DFT results

| compound | symmetry | theory | result |
|---|---|---|---|
| LaRh4Ge6 | I-42m, No. 121 | r²SCAN | interband ε2 (0.5 eV) 32; interband ε2 (0.75 eV) 16; interband ε2 (1 eV) 14; interband ε2 (1.25 eV) 14; interband ε2 (1.5 eV) 12; interband ε2 (2 eV) 21 |
| HfPtGe | Pnma | r²SCAN | interband ε2 (0.5 eV) 27; interband ε2 (0.75 eV) 19; interband ε2 (1 eV) 19; interband ε2 (1.25 eV) 25; interband ε2 (1.5 eV) 30; interband ε2 (2 eV) 22 |
| LaRhGa2Si | Imm2, No. 44 | r²SCAN | interband ε2 (0.5 eV) 37; interband ε2 (0.75 eV) 37; interband ε2 (1 eV) 33; interband ε2 (1.25 eV) 23; interband ε2 (1.5 eV) 25; interband ε2 (2 eV) 21 |
| TaW4Ir5 | P4/mmm, No. 123 | r²SCAN | interband ε2 (0.5 eV) 18; interband ε2 (0.75 eV) 15; interband ε2 (1 eV) 16; interband ε2 (1.25 eV) 19; interband ε2 (1.5 eV) 22; interband ε2 (2 eV) 28 |
| NbSiP | I4/mmm, No. 139 | r²SCAN | interband ε2 (3 eV) 16; interband ε2 (5 eV) 15 |
| Pd8Si | I4/mmm | r²SCAN | interband ε2 (0.5 eV) 108; interband ε2 (0.75 eV) 59; interband ε2 (1 eV) 40; interband ε2 (1.25 eV) 30; interband ε2 (1.5 eV) 24; interband ε2 (2 eV) 18 |
| Ba2Pt3AgBi4 | P-4m2 | r²SCAN+rVV10 | interband ε2 (3 eV) 11; interband ε2 (5 eV) 8.3 |
| La2MgIr3Si4 | P-4m2, No. 115 | r²SCAN | interband ε2 (3 eV) 9.5; interband ε2 (5 eV) 9.8 |
| CaSc2Pt2 | I4/mmm, No. 139 | r²SCAN | interband ε2 (3 eV) 6.1; interband ε2 (5 eV) 7.8 |
| Ba2Zn3Ga5 | Ibam, No. 72 | r²SCAN | interband ε2 (3 eV) 16; interband ε2 (5 eV) 5.5 |
| SrMg3Zn2 | P6/mmm, No. 191 | r²SCAN | interband ε2 (3 eV) 5.1; interband ε2 (5 eV) 2.1 |
| Ba3Cu2 | P4/mbm | r²SCAN | interband ε2 (3 eV) 6.2; interband ε2 (5 eV) 2.5 |
| Ba2IrPdZn6 | Fm-3m, No. 225 | r²SCAN | interband ε2 (3 eV) 16; interband ε2 (5 eV) 6.7 |
| MgRh3In2 | P-3m1, No. 164 | r²SCAN | interband ε2 (0.5 eV) 36; interband ε2 (0.75 eV) 22; interband ε2 (1 eV) 25; interband ε2 (1.25 eV) 26; interband ε2 (1.5 eV) 22; interband ε2 (2 eV) 19 |
| Cu3V4O12 | Im-3 | r²SCAN+U | interband ε2 (0.5 eV) 30; interband ε2 (0.75 eV) 11; interband ε2 (1 eV) 3.9; interband ε2 (1.25 eV) 2.2; interband ε2 (1.5 eV) 2.9; interband ε2 (2 eV) 8.1 |
| Sc3Pt | Pnma, No. 62 | r²SCAN | interband ε2 (3 eV) 9.3; interband ε2 (5 eV) 7.8 |
| Ag3O4 | P21/c, No. 14 | r²SCAN | interband ε2 (3 eV) 13; interband ε2 (5 eV) 2.0 |
| La2IrSi2 | C2/m, No. 12 | r²SCAN | interband ε2 (0.5 eV) 50; interband ε2 (0.75 eV) 34; interband ε2 (1 eV) 24; interband ε2 (1.25 eV) 20; interband ε2 (1.5 eV) 20; interband ε2 (2 eV) 15 |
| antiperovskite Ce3AlN | Pm-3m, No. 221 | r²SCAN | interband ε2 (0.5 eV) 19; interband ε2 (0.75 eV) 40; interband ε2 (1 eV) 48; interband ε2 (1.25 eV) 45; interband ε2 (1.5 eV) 26; interband ε2 (2 eV) 17 |
| BaCu2InSe4 | I-42m | r²SCAN+rVV10 | interband ε2 (0.5 eV) 9.2; interband ε2 (0.75 eV) 2.4; interband ε2 (1 eV) 0.83; interband ε2 (1.25 eV) 0.98; interband ε2 (1.5 eV) 2.6; interband ε2 (2 eV) 4.7 |
| NbNi2Te3 | P21/m, No. 11 | r²SCAN+rVV10 | interband ε2 (3 eV) 11; interband ε2 (5 eV) 9.6 |
| Ba2SrGe2 | C2/c | r²SCAN | interband ε2 (0.5 eV) 8.0; interband ε2 (0.75 eV) 10; interband ε2 (1 eV) 9.7; interband ε2 (1.25 eV) 10; interband ε2 (1.5 eV) 9.3; interband ε2 (2 eV) 12 |
| Y4HfP5 | I4/mmm, No. 139 | r²SCAN | interband ε2 (3 eV) 9.5; interband ε2 (5 eV) 8.5 |
| Sc5CBi2Sb | P4/mmm, No. 123 | r²SCAN | interband ε2 (3 eV) 12; interband ε2 (5 eV) 10 |
| MgAgAu4 | C2/m, No. 12 | r²SCAN | interband ε2 (3 eV) 6.4; interband ε2 (5 eV) 4.4 |
| LaYTe2 | R3m | r²SCAN+rVV10 | interband ε2 (0.5 eV) 64; interband ε2 (0.75 eV) 40; interband ε2 (1 eV) 38; interband ε2 (1.25 eV) 16; interband ε2 (1.5 eV) 7.9; interband ε2 (2 eV) 3.5 |
| BaPtGe | Pnma, No. 62 | r²SCAN | interband ε2 (3 eV) 6.5; interband ε2 (5 eV) 6.2 |
| C10H4AgN2S8 | Pnnm, No. 58 | r²SCAN+rVV10 | interband ε2 (3 eV) 1.6; interband ε2 (5 eV) 1.6 |
| Au2InGa2 | P21/m | r²SCAN | interband ε2 (3 eV) 9.5; interband ε2 (5 eV) 3.8 |
| Pt2RhGa | Fmmm, No. 69 | r²SCAN | interband ε2 (0.5 eV) 112; interband ε2 (0.75 eV) 73; interband ε2 (1 eV) 51; interband ε2 (1.25 eV) 38; interband ε2 (1.5 eV) 30; interband ε2 (2 eV) 33 |
| Hf4ON | P21/c, No. 14 | r²SCAN | interband ε2 (3 eV) 11; interband ε2 (5 eV) 7.7 |
| Dy3Tl5 | Cmcm, No. 63 | r²SCAN | interband ε2 (3 eV) 14; interband ε2 (5 eV) 7.2 |